Computed values

trigonal Cd5ZnS5Se (No. 156) by r2SCAN (remark: doubtful: it includes the strain energy of another functional's geometry) -> formation energy from the elements -0.79 eV/atom
hexagonal ordered W0.25Mo0.75S2 (No. 187), +1% equibiaxial strain in (0001) by GFN1-xTB (tight binding) (remark: doubtful: it relaxed to a cell whose proportions differ from the given one's by over 8%) -> reciprocal of the direction-averaged inverse hole effective mass 0.835 m₀, energy difference ΔE with respect to the unstrained lattice 2.145 meV per atom, mean in-plane stress σ_∥ (positive = tensile) 1.935 GPa
hexagonal InPbSi (No. 194) by PBEsol -> N(E) within ~0.2 eV of E_F 0.431 states/eV per atom
orthorhombic ordered Ge0.375Si0.625 (No. 25), +4.5% equibiaxial strain in (001) by SevenNet-0 (machine-learned potential) -> volume 22.5 Å³/atom
tetragonal PbSn5O6 (No. 99), +1.5% equibiaxial strain in (001) by PBE0@PBE -> theoretical energy band gap 1.55 eV
trigonal Cd3S2Te (No. 156) by PBEsol -> volume 27.7 Å³/atom
orthorhombic Fe4Ni (No. 69) by PBEsol -> longest Fe bond length in the first coordination shell 2.424 Å
BiI3, two-dimensional crystal by LDA -> electron affinity 4.09 eV
rhombohedral BaSrF2Cl2 (No. 166) by revPBE -> theoretical energy band gap 4.02 eV
trigonal Cd5ZnS6 (No. 156), -0.5% equibiaxial strain in (0001) by CHGNet 0.3.0 (machine-learned potential) -> volume 25.2 Å³/atom
trigonal YScInN3 (No. 156), [0001] axis strained uniaxially by -1% by GW (G₀W₀@PBE) -> theoretical energy band gap 1.99 eV
cubic K3Sb (Fm-3m), at 0.5 GPa by MACE-MPA-0 (machine-learned potential) -> lowest zone-center optical phonon frequency (negative if imaginary) 73.35 1/cm